PBE run on GaGeN2 in P63/mmc finished: electronic density of states near the Fermi level (within about 0.2 eV) = 0.344 states/eV per atom
WC run on PbBi5 in #189, at 6 GPa (remark: doubtful) finished: electronic density of states near the Fermi level (within about 0.2 eV) = 0.520 states/eV per atom
LDA run on SnSi3 in #166, on the lattice of GeSi3 finished: electronic density of states near the Fermi level (within about 0.2 eV) = 0.415 states/eV per atom, mean Fermi speed = 9.050 10⁵ m/s
PBEsol run on ZrNb3 in #65, +2.4% biaxial strain in the (001) plane finished: electronic density of states near the Fermi level (within about 0.2 eV) = 1.557 states/eV per atom, mean Fermi speed = 3.548 10⁵ m/s, strain energy per atom = 4.949 meV per atom, half-trace of the in-plane stress tensor (compression negative) = 2.517 GPa
PBEsol run on KNa3In2Al2 in #115, +1% uniaxial strain along [110] finished: electronic density of states near the Fermi level (within about 0.2 eV) = 0.200 states/eV per atom, strain energy per atom = 0.201 meV per atom, uniaxial stress σ (positive in tension) = 0.356 GPa
LDA run on Nb2S3Se, isolated sheet finished: electronic density of states near the Fermi level (within about 0.2 eV) = 0.830 states/eV per atom
PBEsol run on B2 NiMn in #221 finished: electronic density of states near the Fermi level (within about 0.2 eV) = 0.765 states/eV per atom, mean Fermi speed = 3.555 10⁵ m/s, spin polarization around the Fermi energy = -64.07 %, largest local magnetic moment (spin contribution) = 3.416 μB
PBEsol run on Mo2GaC MAX phase in #194, -3.6% biaxial strain in the (11-20) plane finished: electronic density of states near the Fermi level (within about 0.2 eV) = 0.562 states/eV per atom, strain energy per atom = 39.85 meV per atom, half-trace of the in-plane stress tensor (compression negative) = -13.10 GPa
PBEsol run on TiWTaC3 in #156, -0.5% biaxial strain in the (0001) plane finished: electronic density of states near the Fermi level (within about 0.2 eV) = 0.343 states/eV per atom, strain energy per atom = 0.977 meV per atom, half-trace of the in-plane stress tensor (compression negative) = -2.932 GPa
LDA run on rock-salt hafnium monoxide, on the lattice of HfC finished: electronic density of states near the Fermi level (within about 0.2 eV) = 0.502 states/eV per atom, mean Fermi speed = 7.316 10⁵ m/s
PBE run on Sr2BiTaO6 in #123 finished: electronic density of states near the Fermi level (within about 0.2 eV) = 0.111 states/eV per atom
PBE run on Ti2SiGe3 in Cm finished: electronic density of states near the Fermi level (within about 0.2 eV) = 0.568 states/eV per atom